Calculated properties

Q: What does r²SCAN+rVV10 give for RuO4 adsorbed on a full inhibitor layer of HCOOH (bound by HCOOH + OH* → CHO2* + H2O; 4.1 per nm²), less one molecule per cell, on amorphous SiO$_2$ with 4.1×10¹⁴ OH/cm² (1.45 nm² of surface per supercell) (remark: one patch of a glass that a learned potential made; the slab has a lower form)?
A: The shortest distance from the molecule's Ru to an inhibitor's O is 2.98 Å, the height of the precursor's Ru above the undisturbed layer's top heavy atom is -3.1 Å and the net Bader charge of the adsorbed molecule is -0.04 e.